Computed values

crystal & case & theory & energy of substitution [eV] \\
\hline
ZrSe2 (zirconium(IV) selenide) & Zr-site Hf in a sheet, 1 out of 12 & MACE-MPA-0 (machine-learned potential) & 0.14 \\